1. 4H-SiC (space group P63mc), Re on Si's site, 4H polytype, charge 0, spin 1/2, on the hexagonal site of Si, about Cs symmetry, nucleus: Si with 4 C at 1.88 to 1.89 Å, 3.13 Å from the atom with the most spin: r2SCAN on HSE06 geometries (remark: a mean over unlike nuclei or directions; the isotropic part lacks core polarization) isotropic hyperfine interaction with the ²⁹Si nucleus -53.3 MHz, axial spin-dipolar term b of the ²⁹Si A-tensor (A∥ = a_iso + 2b) -3.39 MHz
2. decomposition of CH₃CCH* to CH₃CC* + H* over Al/Ni-terminated NiAl(110) in the presence of coadsorbed Al(CH₃) (5.3 nm⁻²), 0.94 nm² surface supercell: rev-vdW-DF2 (remark: this method missed its lab check on clean surfaces' barriers; the layer rearranges into a higher form than its reference, and a lower one may exist; any barrier to entering the layer is left out) energy of the activated complex relative to the reactant in the gas phase -0.08 eV
3. bilayer of boron phosphide on WSSe (S-W-Se from the bottom) midway between AbA Bc and AbA Ca stacking, registry given bottom first, anions in caps, strained to a shared lattice constant a: DFT (LDA) (remark: not checked against measurements) energy vs. the AbA Bc stacking 34.93 meV per unit cell, interlayer gap Δz between the interfacial atomic planes 3.493 angstrom, ΔV (top vacuum − bottom vacuum) 788.4 mV
4. cubic magnesium oxide (space group Fm-3m), Sc(Mg)-Ti(Mg) pair, charge 0, spin 3/2, about C2v symmetry, nucleus: Ti with 6 O at 2.17 to 2.23 Å, part of the defect and with the most spin: PBEsol on HSE06 geometries (remark: transition-metal guests' couplings missed their lab check; much of the isotropic part may be the PAW potential's error; the orbital term is left out, and may be large) isotropic hyperfine parameter a for ⁴⁷Ti 18.6 MHz
5. interstitial H near the interface of amorphous La2O3 on amorphous SiO2, 1.6 Å into the amorphous La2O3 from interface 2, bonded to 1 La + 1 O at charge +1, bonded to 4 La at charge -1: HISS (remark: one site in one model; includes a wider rearrangement of the stack; the H stays a proton, with its electrons on the stack's own atoms; not converged with the cell's size; its depth differs with its charge; the same calculation in HSE06 missed its lab check) effective correlation energy U (negative for negative-U behavior), charge state 0 -1.94 eV
6. tetragonal iridium oxide (space group P4₂/mnm), diffusion of interstitial I, least favorable direction for diffusion, contained in the (001) plane: r2SCAN + harmonic transition-state theory (remark: not checked against measurements; the small cell strains the interstitial, raising its energy; in at least one functional the barrier is too small to resolve; most of the impurity would be trapped at vacancies, so a measured diffusivity would be lower; reaching this path from the most stable site may cost more) log₁₀ D (D in m²/s) at 100 °C -29.1, log₁₀ D (D in m²/s) at 400 °C -19.0, log₁₀ D (D in m²/s) at 800 °C -14.3, effective activation energy of diffusivity, −kB d(ln D)/d(1/T), at 400 °C 1.67 eV, log10 D0 (D0 in m²/s, T = 400 °C) -6.5
7. near-interface V_Ga-2H complex at Al₂O₃ on GaN(0001), 3.4 Å from the Al₂O₃/Ga-face GaN(0001) interface (interface 1), on the GaN side: DFT-HSE06 (remark: one site in one model) net magnetic moment (spin only) in charge state 0 1 μB, maximum on-site spin moment from Hirshfeld partitioning, on N, charge state 0 0.74 μB
8. vacant O site in amorphous In–Ga–Sn oxide (In:Ga:Sn = 4:1:1), mean of 3 O sites, each with 3 In + 1 Sn nearest neighbours, EF = CBM, against ½O₂: DFT-HSE06 (remark: a learned potential made the glass; not checked against measurements; some of its traps are shallow in r2SCAN, and may ionise in a larger cell) formation energy of the defect in the 0 charge state 3.30 eV
9. NbC (space group Fm-3m), F migration by the interstitial mechanism, at rest F takes a site of C and pushes that atom out: r2SCAN+rVV10 + harmonic transition-state theory on rescaled r2SCAN geometries and vibrations (remark: not checked against measurements; one saddle of the network is mostly a move of host atoms, with an assumed prefactor; most of the impurity would be trapped at vacancies, so a measured diffusivity would be lower) log₁₀ D (D in m²/s) at 100 °C -36.3, log₁₀ D (D in m²/s) at 400 °C -23.9, log₁₀ D (D in m²/s) at 800 °C -18.1, effective activation energy of diffusivity, −kB d(ln D)/d(1/T), at 400 °C 2.06 eV, log10 D0 (D0 in m²/s, T = 400 °C) -8.5
10. amorphous Ga-Zn oxide (Ga:Zn = 2:1), Ga atom (bonded to 4 O; 3.97 Å from the defect) at an O vacancy (charge 0; the missing O was bonded to 2 Ga and 1 Zn; nearest metals Ga at 1.2 Å, Ga at 1.5 Å, Zn at 2.7 Å, Ga at 3.5 Å and Zn at 3.6 Å): HSE06 on r2SCAN geometries (remark: such values missed their lab check; a learned potential made the glass; includes a lasting rearrangement of the glass) ⁷¹Ga NMR quadrupolar coupling parameter C_Q -18.7 MHz
11. TiN(001)–amorphous Al₂O₃–TiN(001) junction with O added at an areal density of 5.2 nm⁻², N atom (bonded to 5 Ti at 2.04 to 2.20 Å; 2.3 Å from the defect's centre; in the electrode's outer plane) at Si on Al's site (2.2 Å into the amorphous Al2O3 from the electrode's outer plane) in a stack: r2SCAN ΔSCF (remark: atoms' shifts narrowly missed their lab check; one small model of the interface; the stack has a lower, rebuilt form) N 1s CEBE (zero at EF, scale calibrated to one measured line) 396.48 eV, EB(N 1s) − mean EB(N 1s, defect-free electrode interior) -0.81 eV
12. gaseous Rh(SiHCl2)Cl2: ωB97M-V//ωB97X-D3(BJ) (remark: a ground state's spin is unsure) spin-splitting energy E(S = 1) − E(S = 0) 0.5 kJ/mol
13. the reaction HCOOH* → COOH* + H* on Rh(211) precovered with 1.7 (Cp) per nm², 1.78 nm² cell: rev-vdW-DF2 (remark: this method missed its lab check on clean surfaces' barriers; the barrier may be too high, as the path starts above the reactants' lowest state; the layer rearranges into a higher form than its reference, and a lower one may exist; the search may have missed a lower arrangement of the layer; the saddle is mainly another motion than the bond's breaking) ETS − EIS, with the adsorbed reactant as initial state 0.43 eV, Ea,rev (from separately adsorbed products) 1.15 eV
14. a-In-Ga-O (cation ratio In:Ga = 1:5), Ga atom (with a share of the trapped electrons; neighbours O at 1.85, 1.91 and 1.92 Å; nearest metal Ga at 2.42 Å; 1.53 Å from the defect) at an O vacancy (charge 0; the missing O was bonded to 3 Ga; nearest metals Ga at 1.5 Å, Ga at 1.6 Å, Ga at 2.3 Å, In at 3.5 Å and Ga at 3.7 Å): LAK ΔSCF on r2SCAN geometries (remark: not checked against measurements; a learned potential made the glass) Ga 2p XPS binding energy shift vs. the mean over Ga atoms in the defect-free film -0.18 eV
15. monoclinic zirconia, Sr(Zr)-V(O) pair, charge 0, on the O site with 3 Zr at 2.05 to 2.16 Å, atom: O with 2 Zr at 1.96 to 2.07 Å and 1 Sr at 2.28 Å, 2.3 Å from the defect: DFT-r2SCAN ground-state Bader charge of O -1.29 e, change in O Bader charge relative to the perfect crystal 0.01 e
16. hexagonal molybdenum phosphide (space group P-6m2), unsupported (11-20) film with a thickness of 0.65 nm, made, slab of 4 atomic layers, ordered N adlayer (5.6 atoms/nm²) on the top surface: DFT-r2SCAN (remark: magnetic here, unlike the bulk, perhaps spuriously) relaxed d_1,2 (top layer = 1) 1.695 angstrom, relaxed d_2,3 (top layer = 1) 1.645 angstrom, relaxed d_3,4 (top layer = 1) 1.562 angstrom